{"compound": "SnSi6C7", "space_group": "R3m", "system": "B substituting for C (site 2 of 7), 4.76% B", "method": "r²SCAN", "calculated width of the largest electronic gap close to EF [eV]": 0.246, "calculated HOMO-LUMO gap [eV]": 0.000}
{"compound": "Sb2SSeI2", "space_group": "Pmc21", "system": "2D sheet, 2 monolayers", "method": "LDA", "ionization potential [eV]": 5.97}
{"compound": "Cu3Mg", "space_group": "R-3m", "system": "(11-20) slab, 8.1 Å thick film", "method": "revPBE", "work function [eV]": 3.21}
{"compound": "orthorhombic ditungsten carbide", "system": "(001) slab, 7.8 Å thick film", "method": "GGA-PBE", "density of electronic states g(E) within roughly 0.2 eV on either side of the Fermi level [states/eV per atom]": 0.620}
{"compound": "IrTiO4", "space_group": "Cmmm", "system": "(010) slab, 9.7 Å thick film", "method": "GGA-PBEsol", "density of electronic states g(E) within roughly 0.2 eV on either side of the Fermi level [states/eV per atom]": 0.520}
{"compound": "zinc-blende gallium bismuthide", "method": "GGA-PBE", "a [angstrom]": 6.452, "D_calc [g/cc]": 6.891, "mean NN distance [angstrom]": 2.794, "shortest interatomic contact [angstrom]": 2.794}
{"compound": "spinel magnesium gallate", "space_group": "Fd-3m", "expt.": "a = 8.28 Å (partly inverse spinel, inversion parameter 0.33)", "method": "GGA-PBEsol", "a [angstrom]": 8.363}
{"compound": "MoSSe", "space_group": "Cm", "system": "sheet, 3 layers", "method": "HSE06@PBE", "remark": "doubtful", "ionization potential [eV]": 5.33}
{"compound": "Ga3PAs2", "space_group": "P3m1", "method": "GGA-PBE", "calculated smallest valence-to-conduction band gap at the same k-point [eV]": 0.481}
{"compound": "skippenite (Bi2Se2Te)", "system": "2D sheet, number of layers: 1", "method": "r²SCAN+D4", "ionization potential [eV]": 6.16}
{"compound": "NiPS3", "space_group": "C2/m", "method": "r²SCAN+rVV10", "remark": "not the ground state; doubtful: it includes the strain energy of another functional's geometry", "ΔEf [eV per atom]": -0.48}
{"compound": "Nb2HfBa3O9", "space_group": "P4/mmm", "system": "neutral missing barium atom (site 2 of 2), 30-atom supercell", "method": "SCAN", "remark": "doubtful: the average over energy may be far from the value at the Fermi level itself, and can even change the other way", "density of electronic states g(E) within roughly 0.4 eV on either side of the Fermi level [states/eV per atom]": 0.170}
{"compound": "Ta4W2CN5", "space_group": "Pm", "system": "S substituting for N (site 5 of 5), 1 in 10", "method": "WC", "density of electronic states g(E) within roughly 0.4 eV on either side of the Fermi level [states/eV per atom]": 0.330}
{"compound": "BiLiBr4", "space_group": "C2/m", "system": "2D sheet, 2 monolayers", "method": "PET-OMAD-S+D3(BJ) (machine-learned potential)", "cleaving energy [J m-2]": 0.32}
{"compound": "delta′-dititanium nitride", "system": "(110) slab, 7.3 Å thick film", "method": "GGA-PBEsol", "mean NN distance [angstrom]": 1.986, "height difference between the highest and lowest nuclei in the film [angstrom]": 5.716, "shortest interatomic contact [angstrom]": 1.914}
{"compound": "In2SbCl", "space_group": "P-6m2", "system": "2D sheet, 3 monolayers", "method": "rev-vdW-DF2", "remark": "doubtful", "work function [eV]": 3.46}
{"compound": "VTiO4", "space_group": "Cmmm", "system": "(010) slab, 12.9 Å thick film", "method": "r²SCAN", "remark": "doubtful: it includes the strain energy of another functional's geometry", "E_surf [J m-2]": 0.36}
{"compound": "CrTiS4", "space_group": "P2/m", "system": "2D sheet, number of layers: 1", "method": "rev-vdW-DF2", "density of electronic states g(E) within roughly 0.2 eV on either side of the Fermi level [states/eV per atom]": 0.313, "spin polarization near EF [%]": 72.89, "highest spin magnetic moment among all atomic sites [Bohr magnetons]": 2.174}
{"compound": "GaCuBaP2", "space_group": "I-4m2", "method": "GGA-PBE", "remark": "doubtful", "density of electronic states g(E) within roughly 0.2 eV on either side of the Fermi level [states/eV per atom]": 0.102}
{"compound": "Nb5CN4", "space_group": "I4/m", "system": "neutral missing niobium atom (next to 1 C and 5 N), 30-atom supercell", "method": "GGA-PBE", "avg. 1NN radial relaxation around the defect (+ outward, − inward) [angstrom]": -0.008, "displacement d_max of the most displaced host atom [angstrom]": 0.169}
{"compound": "MgMn6Al2GaAs3", "space_group": "P-6m2", "method": "LAK", "calculated band-gap energy [eV]": 0.00}
{"compound": "MoSeTe", "space_group": "P63mc", "method": "LDA (VWN)", "me* [m₀]": 0.53}
{"compound": "ordered Ga0.8Al0.2Bi", "space_group": "Imm2", "method": "PET-OMat-S (machine-learned potential)", "incompressibility [GPa]": 36}
{"compound": "NbZrCN", "space_group": "P4/mmm", "system": "(110) surface, 9.0 Å film", "method": "GGA-PBEsol", "mean NN distance [angstrom]": 2.155, "height difference between the highest and lowest nuclei in the film [angstrom]": 6.866, "shortest interatomic contact [angstrom]": 2.018}
{"compound": "NiCo3Si8", "space_group": "I4/mmm", "system": "neutral missing cobalt atom (site 1 of 2), 24-atom supercell", "method": "LDA", "avg. 1NN radial relaxation around the defect (+ outward, − inward) [angstrom]": -0.054, "displacement d_max of the most displaced host atom [angstrom]": 0.082}
{"compound": "MoTiN", "space_group": "I41md", "system": "(110) slab, 5.9 Å thick film", "method": "GGA-PBE", "work function [eV]": 3.47}
{"compound": "In3Al3Se4S2", "system": "2D sheet", "method": "r²SCAN", "remark": "doubtful", "electron affinity (EA) [eV]": 3.95}
{"compound": "CrGe2SeS2", "space_group": "Immm", "method": "SCAN", "total magnetic moment per atom [μB/atom]": 0.67}
{"compound": "Cs2NbF6", "space_group": "P-3m1", "system": "neutral Cs vacancy, 27-atom cell, from the pure elements", "method": "GGA-PBE", "energy of formation [eV]": 1.09}
{"compound": "ordered Si0.5Sn0.5", "space_group": "R-3m", "method": "LDA", "V/N [A^3/atom]": 26.3}
{"compound": "copper(II) bromide (CuBr2)", "space_group": "C2/m", "system": "2D sheet, 2 monolayers", "method": "PBE+D3(BJ)", "mean NN distance [angstrom]": 2.415, "distance between the outermost atomic planes [angstrom]": 8.845, "avg. interlayer spacing [angstrom]": 5.882}
{"compound": "rhombohedral Sb", "space_group": "R-3m", "system": "(11-20) surface, 4.4 Å film", "method": "GGA-PBEsol", "remark": "doubtful: it includes the strain energy of another functional's geometry", "E_surf [J m-2]": 0.34}